Calculated properties

| compound | symmetry | case | theory | remark | result |
|---|---|---|---|---|---|
| Si(100)(2×1) with two H atoms per dimer (one on each Si) | - | etch step (*Si)2(*SiH)CH + H(g) → (*Si)(*SiH)CH2 + *Si• (H• breaking the C-Si back bond, from the C side; C in place of the reacting Si atom), cell area 1.18 nm² | r²SCAN+rVV10 | its k-points omit Γ, so the gap may be too wide | energy of the highest occupied state of the initial slab, referenced to vacuum -5.20 eV; lowest unoccupied level of the slab relative to the vacuum level before reaction -3.56 eV; vacuum-aligned highest occupied level of the product slab, free of gaseous products -4.66 eV; position of the slab's lowest empty electronic level after the step and loss of any gaseous product (vacuum level set to zero) -3.73 eV |
| zinc-blende SiGe | F-43m | Cu on Si's site, an ordered alloy, net spin 0 μB at charge -1 and 1 μB at charge -2 | hybrid DFT (HSE06) | the spin is unsure; such values missed their lab check | emission FWHM at 0 K for electron capture in charge state -1 0.08 eV; emission linewidth at 0 K for hole capture by the -2 charge state 0.08 eV |
| diffusion of F along the (20-21)[1-210] symmetric tilt GB in hcp Ru | - | - | RPBE | the same calculation in r2SCAN missed its lab check | energy of substitutional F above the most favourable F configuration there 0.00 eV; energy of the F_Ru–V_Ru pair relative to the most stable F state there 0.98 eV; relative energy of interstitial F, referenced to the most stable F state there 1.38 eV |
| bare TiN(100) slab | - | one impact of a neutral 35 eV Ar atom, along the surface normal, targeted 0.1 Å off the highest Ti atom, path 0.10 Å from Ti (0.2 Å deep) and 0.10 Å from N (2.2 Å deep), 0 K slab, depth zero at the host's highest atom, positive downward | r²SCAN molecular dynamics | one trajectory, not a mean | kinetic energy of the target slab 1 fs into the simulation 0.00 eV; kinetic energy of the target slab 6 fs into the simulation 0.00 eV; kinetic energy of the target slab 11 fs into the simulation 0.00 eV; kinetic energy of the target slab 16 fs into the simulation 0.00 eV; kinetic energy of the target slab 21.2 fs into the simulation 0.36 eV; kinetic energy of the target slab 25.1 fs into the simulation 6.19 eV |
| orthorhombic antimony triselenide | Pnma, no. 62 | vanadium substituting for antimony, Wyckoff position 4c, coordinated by 5 Se at an average distance of 2.84 Å | r²SCAN+rVV10 with HSE06 band edges | this method missed its lab check on levels | no-phonon line energy for hole trapping by the defect in charge state -1 0.83 eV; structural relaxation energy after a defect of charge -1 captures a hole 0.20 eV; mean phonon energy Eph for capture of a hole by the -1 charge state 21 meV; Huang–Rhys factor S (lower bound, hole capture, q = -1) 9.3; classical hole capture barrier from the configuration coordinate diagram (initial charge -1) 0.50 eV; emission linewidth at room temperature for hole capture by the -1 charge state 0.25 eV |
| GaAs(110) with one OH on each surface Ga atom and one H on each surface As atom | - | F atom (in F5W; bonded to W; F-W 1.85 Å; one of 4 alike) of the adsorbed product of the step O-H* + WF6 → O-WF5* + HF, coverage 0.74 × 10¹⁴ cm⁻² | HSE06 ΔSCF on r²SCAN+rVV10 geometries | its lab check passed, but had no case like this; the surface is metastable, as it has a lower form; the product may have lower forms; less sure, as electrons probably drifted into a level that the hole pulls down | EB(F 1s) (adsorbate-free surface E_vac = 0, calibrated to one experimental line) 690.50 eV |
| reaction Sc(cyclo[CCHCHCHCH])Cp2* → ScCp2* + cyclo[CCHCHCHCH]* on Sc/Si-terminated ScSi(010) (axes c < a < b) | - | - | rev-vdW-DF2 | the saddle has no imaginary mode on a rigid slab; the barrier may be too low, as DFT didn't follow the whole path | length of the breaking Sc-C bond in the transition state 4.01 angstrom; transition-state net Bader charge of the adsorbate -1.54 e; change in forward activation energy on including zero-point energy 0.00 eV |
| 4H-silicon carbide | P6_3mc, no. 186 | rhodium substituting for silicon (Rh_Si), 4H polytype, charge -2, spin 3/2, on the hexagonal site of Si, about C3v symmetry, nucleus: Si with 4 C at 1.83 to 1.90 Å, 3.08 Å from the atom with the most spin, mean of 3 alike | PBEsol on HSE06 geometries | the isotropic part lacks core polarization | isotropic hyperfine constant a(²⁹Si) -4.24 MHz; anisotropic HF interaction constant b for ²⁹Si (defined by A∥ = a + 2b) 0.20 MHz |
| initially bare diamond(100), with symmetric dimers (2×1), then modified (added F: 4.0 per nm²) | - | recoil ejection of F from the surface, kick along the outward normal to the F atom, which has 1 F-C bond to the surface and is outermost, 1.01 nm² cell at 0 K | r²SCAN molecular dynamics | not checked against measurements | estimated final outward KE of ejected F following a recoil of 5.59 eV 0.02 eV; estimated final outward KE of ejected F following a recoil of 5.897 eV 0.35 eV; estimated final outward KE of ejected F following a recoil of 7.346 eV 1.84 eV |
| protonolysis reaction InCl3 + HN(CH3)2 → In(N(CH3)2)Cl2 + HCl in the gas phase | - | - | ωB97M-V//ωB97X-D3(BJ) | - | enthalpy change of the reaction at 298 K 86.6 kJ/mol; Gibbs free energy change for the reaction at 100 °C and 1 bar 92.3 kJ/mol; Gibbs free energy change for the reaction at 200 °C and 1 bar 94.3 kJ/mol; Gibbs free energy change for the reaction at 300 °C and 1 bar 96.2 kJ/mol; Gibbs free energy change for the reaction at 400 °C and 1 bar 98.1 kJ/mol |
| Te-substituted GaP (F-43m, 1.56% Te occupancy on the P site, 3.9×10²⁰ cm⁻³) | - | periodic neutral impurities, r2SCAN lattice of the undoped host, spin-orbit coupling neglected | DFT (r2SCAN) | not checked against measurements | doping-induced valence band edge shift (aligned at the host cores) -0.016 eV; valence-band-edge spectral weight after doping 99 %; Te character at the top of the valence band 1.5 %; shift of the conduction band minimum on doping, referenced to the host atomic cores -0.038 eV; unfolded spectral weight of the conduction band minimum 97 %; CBM weight on Te 1.6 % |
| Si2H6* dissociation to SiH3SiH2* + H* on the (112) face of Si-terminated tetragonal MoSi2 carrying 1.8 C6H6 per nm² | - | supercell area of 1.65 nm² | harmonic transition-state theory on r²SCAN+rVV10//rev-vdW-DF2 | the same calculation in rev-vdW-DF2 missed its lab check on clean surfaces' barriers; DFT didn't follow the whole path | lg(k_fwd/s⁻¹) at 200 °C 7.9; lg(k_fwd/s⁻¹) at 300 °C 8.5; lg(k_fwd/s⁻¹) at 400 °C 8.9; log10 of the reactive sticking probability at 300 °C, assuming no blocking by the layer -2.7 |
| Cu substituting for Ni at the Σ7 (321)[-111] symmetric tilt grain boundary in CsCl-type NiAl | - | 1.09 solute atoms per nm² | r²SCAN + Landauer transport | this method missed its lab check on pure metals' clean boundaries; may not be converged | impurity-induced excess boundary resistance (resistance × area) 0.017 fΩ m²; specific resistance 0.756 fΩ m²; average electron reflection coefficient 44.1 %; areal Landauer conductance 0.5833 ×10¹⁵ S/m² |
| In-Ga-Zn oxide (amorphous, 2:3:1 metal atomic ratio) | - | O atom (bonded to 3 In and 1 Ga; to 3 In and 1 Zn without the defect; 2.49 Å from the defect) at an O vacancy holding one H (charge +1; as H on metal; the missing O was bonded to 1 In, 1 Ga and 1 Zn; nearest metals In at 1.7 Å, Zn at 2.1 Å, Ga at 2.4 Å, In at 3.2 Å and In at 3.4 Å) | DFT (r2SCAN) | such values missed their lab check; a learned potential made the glass; includes a lasting rearrangement of the glass | electric quadrupole coupling constant C_Q of the O-17 nucleus -2.88 MHz; EFG asymmetry parameter η 0.50 |
| isolated TiO2(110) slab of 12 cation layers cleaved from bulk anatase (I41/amd) | - | HF uptake: 1 per 25 Å² per face | r²SCAN+rVV10 | the same calculation in HSE06 missed its lab check; sensitive to the arrangement of H; the k-mesh can miss a band edge | ionisation energy from the bulk band edge (mean of both faces) 9.21 eV |
| amorphous ternary oxide containing indium and zinc in a mole ratio of 5 to 1 | - | Zn atom (bonded to 5 O at 1.93 to 2.36 Å), quenched structure 3, no defects | r²SCAN with semicore states | such values missed their lab check; a learned potential made the glass | ⁶⁷Zn NMR quadrupolar coupling parameter C_Q 17.4 MHz |